Task: estimate the LAK ΔSCF on r²SCAN geometries result for a hydroxyl's O at interstitial H (charge +1) in non-crystalline InGaZnO4 formed by cooling at 270 kelvin per picosecond (remark: a learned potential made the glass; without the cell's charged background, about 0.2 eV higher per unit of positive charge; some sites include a lasting rearrangement of the glass).
Answer: core-level O 1s binding-energy shift (relative to its element's mean in the defect-free film, mean over the 5 sites where it's bonded to 1 In and 2 Zn) 1.60 eV

Task: estimate the r²SCAN+rVV10 result for the etch step *NbCl2 + *Cl → NbCl3(g) (the Nb is an adatom, and takes Cl from the terrace) on Nb(110) bearing 3.3 terrace Cl per nm² (surface area of 1.23 nm² per cell) (remark: not checked against measurements).
Answer: reaction energy (to the adsorbed products, before desorption) 0.54 eV and reaction energy (to the adsorbed product in its lowest form found) 0.32 eV

Q: What does PBE0-D3(BJ) give for gaseous Ge(triaz)2 (triaz: 1,3-diisopropyltriazenido)?
A: The shortest Ge-N distance (centre to ligand) is 1.970 Å, the longest Ge-N distance (centre to ligand) is 2.272 Å, the intrinsic atomic orbital charge on the central Ge is 0.46 e and the Bader charge on the central Ge is 1.19 e.

Task: estimate the r²SCAN+rVV10 result for Si-doped m-ZrO2 (P21/c), 18.8 cat% Si (zero external stress, random alloy modelled by one Zr26Si6O64 SQS) (remark: the monoclinic phase is strongly distorted; a more distorted form of the stress-free monoclinic phase is lower).
Answer: effective coordination number of Si 4.8, mean bond length of Si 1.744 Å, effective coordination number of Zr 6.2, mean bond length of Zr 2.117 Å, effective coordination number of O 2.6 and mean bond length of O 1.984 Å

Task: estimate the ωB97M-V/SMD//B3LYP-D4 with 12 explicit outer waters plus a DLPNO-CCSD(T) correction found without them result for the aqueous equilibrium [Ru(H2O)6]²⁺ + C2H2N3⁻ ⇌ [Ru(C2H2N3)(H2O)5]⁺ + H2O (ligand, in any protonation state: 1,2,4-triazole) (remark: the same calculation in ωB97M-V/SMD missed its lab check; the method's mean absolute error on like measurements is 2.3 log units; a structure keeps a stray imaginary mode).
Answer: log10 of the binding constant at 25 °C 12.8

Task: estimate the HSE06 result for a P-on-Si substitution neighboring a B-on-Si substitution in β-N4Si3 in No. 176 (charge +1, spin 1/2, about C1 symmetry, nucleus: N with 3 Si at 1.74 to 1.75 Å, 2.77 Å from the atom with the most spin).
Answer: net p spin on the atom (in its PAW sphere) 0.075 electrons

Q: What does r2SCAN give for O trapped at a vacancy of Al in AlTi in No. 123 (remark: not checked against measurements; run without spin, though r2SCAN would give the crystal moments)?
A: The log10 of the vacancies per host atom needed to trap half of the O (100 °C) is -20.8, the log10 of the vacancies per host atom needed to trap half of the O (400 °C) is -12.0 and the log10 of the vacancies per host atom needed to trap half of the O (800 °C) is -7.9.

Task: estimate the r²SCAN+rVV10 result for polar orthorhombic HfO2 (space group Pca2₁) ((001) epitaxial film, in-plane biaxial strain +1%).
Answer: volume per cation site 33.57 Å³, mean polar displacement of the anions from their fluorite sites 0.277 Å and mean in-plane stress (positive if tensile) 4.8 GPa